Computed values

We ran r²SCAN on r²SCAN+rVV10 geometries on a C atom (in a molecule with no bond to the surface; bonded to H, C and N; one of 2 alike) of intact adsorbed 1,3-dimethylimidazol-2-ylidene on hydroxylated α-Al2O3(0001) termination with 15.3 μ-OH/nm² (surface coverage 0.73 nm⁻²) and found that its Bader charge of C (ground state) is 0.47 e, its Bader charge of C (with the core hole, counting its charge) is -0.80 e and its adsorbate's gain of Bader electrons with the core hole (which overstates the charge transfer) is 0.08.
We ran r²SCAN on r²SCAN+rVV10 geometries on a C atom (in C4H12GaN2; bonded to 3 H and N; C-N 1.47 Å; one of 2 alike) of the adsorbed product of the step O-H* + Ga(NMe2)3 → O-Ga(NMe2)2* + HNMe2 on hydroxylated wurtzite ZnO(0001), with 5.6 bridging OH per nm² (coverage 0.92 per nm²) (remark: the slab has an unscreened polarization field; the product may have lower forms) and found that its Bader charge of C (ground state) is 0.32 e, its Bader charge of C (with the core hole, counting its charge) is -0.80 e, its adsorbate's gain of Bader electrons with the core hole (which overstates the charge transfer) is 0.16 and its range of the initial-state C 1s shifts over the like atoms (highest less lowest) is 0.08 eV.
When a C atom (bonded to 3 H and C; one of 6 alike) of intact adsorbed SiH2(NHtBu)2 on bare (-111) surface of monoclinic HfO2 (surface coverage 0.76 nm⁻²) is calculated with r²SCAN on r²SCAN+rVV10 geometries (remark: at best metastable, as a reacted form is lower), the Bader charge of C (ground state) is -0.01 e, the Bader charge of C (with the core hole, counting its charge) is -1.09 e, the adsorbate's gain of Bader electrons with the core hole (which overstates the charge transfer) is 0.12 and the range of the initial-state C 1s shifts over the like atoms (highest less lowest) is 0.37 eV.
We ran r²SCAN on r²SCAN+rVV10 geometries on a C atom (in C2H5N; bonded to 2 H and N) of the adsorbed product of the step NMe2* → MeN=CH2* + H* (earlier: NMe2 is adsorbed alone) on clean (111) surface of copper (surface coverage 1.14 nm⁻²) (remark: the product may have lower forms) and found that its Bader charge of C (ground state) is 0.67 e, its Bader charge of C (with the core hole, counting its charge) is -0.65 e and its adsorbate's gain of Bader electrons with the core hole (which overstates the charge transfer) is 0.93.